{"compound": "zinc sulphide (ZnS)", "system": "slab model of the (110) surface, about 10 Å thick", "method": "BLYP+U", "electron affinity [eV]": 3.29}
{"compound": "ordered Mg0.5Zn0.5O (11-20) surface", "space_group": "P3m1, no. 156", "system": "4.9 Å film", "method": "DFT-PBE", "electron affinity [eV]": 3.48}
{"compound": "wurtzite MgTe", "space_group": "P63mc", "system": "(10-10) surface, 16.0 Å film", "method": "PBE+D3", "electron affinity [eV]": 3.70}
{"compound": "Si3CGe2", "space_group": "P3m1", "system": "(11-20) surface, 3.6 Å film", "method": "DFT-PBE", "electron affinity [eV]": 4.35}